DFT results

pre-reactive complex for the protonolysis reaction InF3 + HCOOH → In(HCOO)F2 + HF in the gas phase, singlet state by PBE0-D3(BJ)//ωB97X-D3(BJ) (remark: not checked against measurements) → enthalpy minus the summed enthalpies of the isolated reactants, all at 298 K -142.2 kJ/mol
product complex of the gas-phase protolysis Cu(Me-amd) + HCl → CuCl + HMe-amd, singlet; HMe-amd: N,N'-dimethylacetamidine, Me-amd: N,N'-dimethylacetamidinate by PBE0-D3(BJ)//ωB97X-D3(BJ) (remark: not checked against measurements) → enthalpy minus the summed enthalpies of the isolated reactants, all at 298 K -276.5 kJ/mol
intermediate minimum on the potential energy surface for the gas-phase ligand exchange Al(CH3)3 + BH3 → AlH(CH3)2 + BH2CH3, singlet, with both the reactant and the product bonds by PW6B95-D3(BJ)//ωB97X-D3(BJ) (remark: not checked against measurements) → enthalpy minus the summed enthalpies of the isolated reactants, all at 298 K -143.8 kJ/mol
intermediate in the addition reaction MoOF4 + BCl3 → Mo(BCl2O)ClF4 in the gas phase, singlet, with both the reactant and the product bonds by PW6B95-D3(BJ)//ωB97X-D3(BJ) (remark: not checked against measurements) → enthalpy minus the summed enthalpies of the isolated reactants, all at 298 K 37.3 kJ/mol
pre-reaction adduct of MoOF4 with SiH3NHSiH3 on the gas-phase route to MoO(N(SiH3)2)F3 + HF, singlet; second reactant: a molecular model of an imide bridge; surface modeled: silicon nitride by r²SCAN-D4//ωB97X-D3(BJ) (remark: not checked against measurements) → enthalpy minus the summed enthalpies of the isolated reactants, all at 298 K -59.1 kJ/mol
intermediate minimum on the potential energy surface for the gas-phase ligand exchange GaF3 + BH3 → GaHF2 + BH2F, singlet, with both the reactant and the product bonds by ωB97M-V//ωB97X-D3(BJ) (remark: not checked against measurements) → enthalpy minus the summed enthalpies of the isolated reactants, all at 298 K -102.7 kJ/mol
initial complex of Al(CH3)2Cl with SiH2Cl2 on the gas-phase ligand-exchange pathway to AlH(CH3)Cl + SiHCl2CH3, singlet state by ωB97M-V//ωB97X-D3(BJ) (remark: not checked against measurements) → enthalpy minus the summed enthalpies of the isolated reactants, all at 298 K -32.5 kJ/mol
the reactant complex of the gas-phase ligand exchange SiHCl3 + AlCl3 → SiCl4 + AlHCl2, singlet by r²SCAN-D4//ωB97X-D3(BJ) (remark: not checked against measurements) → enthalpy minus the summed enthalpies of the isolated reactants, all at 298 K -34.8 kJ/mol
product complex of the gas-phase protolysis InCp + HCOOH → In(HCOO) + CpH, singlet state by r²SCAN-D4//ωB97X-D3(BJ) (remark: not checked against measurements) → enthalpy minus the summed enthalpies of the isolated reactants, all at 298 K -29.1 kJ/mol
pre-reaction complex for the gas-phase abstraction reaction TiCl4 + SiCl3 → TiCl3 + SiCl4, doublet spin state by ωB97M-V//ωB97X-D3(BJ) (remark: not checked against measurements) → enthalpy minus the summed enthalpies of the isolated reactants, all at 298 K -15.0 kJ/mol
the reactant complex of the gas-phase abstraction Ir(acac)(cod) + H → Ir(CH3C(O)CHC(CH2)O)(cod) + H2, doublet; acac: acetylacetonate, cod: 1,5-cyclooctadiene by PW6B95-D3(BJ)//ωB97X-D3(BJ) (remark: not checked against measurements) → enthalpy minus the summed enthalpies of the isolated reactants, all at 298 K -121.3 kJ/mol
pre-reactive complex in the gas-phase reaction of MoOF4 with HOSiH2OSiH2OH to give MoO(OSiH2OSiH2OH)F3 and HF, singlet; path: proton relay through the neighboring OH; second reactant: a molecular model of a pair of neighbouring silanols; surface modeled: silica by PBE0-D3(BJ)//ωB97X-D3(BJ) (remark: not checked against measurements) → enthalpy minus the summed enthalpies of the isolated reactants, all at 298 K -71.9 kJ/mol
the product complex of the gas-phase ligand exchange NbBr5 + AlH(CH3)2 → NbHBr4 + Al(CH3)2Br, singlet by PW6B95-D3(BJ)//ωB97X-D3(BJ) (remark: not checked against measurements) → enthalpy minus the summed enthalpies of the isolated reactants, all at 298 K -144.2 kJ/mol
the reactant complex of the gas-phase reaction MoCl5 + cyclo[OSiH2OSiH2OSiH2OSiH2] → Mo(OSiH2OSiH2OSiH2OSiH2Cl)Cl4, doublet; second reactant: a molecular model of a siloxane ring of four Si; surface modeled: silica by r²SCAN-D4//ωB97X-D3(BJ) (remark: not checked against measurements) → enthalpy minus the summed enthalpies of the isolated reactants, all at 298 K -28.5 kJ/mol
post-reaction complex of the ligand exchange MoO2Br2 + AlI3 → MoO2BrI + AlBrI2 in the gas phase, singlet state by PBE0-D3(BJ)//ωB97X-D3(BJ) (remark: not checked against measurements) → enthalpy minus the summed enthalpies of the isolated reactants, all at 298 K -94.9 kJ/mol
reactant complex of the gas-phase reaction MoO2Br2 + cyclo[NHSiH2NHSiH2] → MoO(cyclo[NSiH2NHSiH2])(OH)Br2, singlet; second reactant: a molecular model of a silazane ring of two Si; surface modeled: silicon nitride by PBE0-D3(BJ)//ωB97X-D3(BJ) (remark: not checked against measurements; a structure keeps a stray imaginary mode) → enthalpy minus the summed enthalpies of the isolated reactants, all at 298 K -55.7 kJ/mol